Calculated properties

With r2SCAN+rVV10, we obtain for WCl₅ on am-HfO₂ with a surface OH concentration of 6.7×10¹⁴ cm⁻² (coverage 0.84 per nm², intact) (remark: one small patch, and a learned potential made the glass; a bond of the surface opens) a surface deformation energy of 3.47 eV, a molecular deformation energy on adsorption of 1.66 eV, an interaction energy (E_int) of the distorted fragments, adsorbate and surface of -8.13 eV, a non-local van der Waals contribution to the adsorption energy of -0.65 eV, a zero-point energy change upon adsorption (ΔZPE) of 0.03 eV and an ω_max of the adsorbate (harmonic) of 429 cm-1.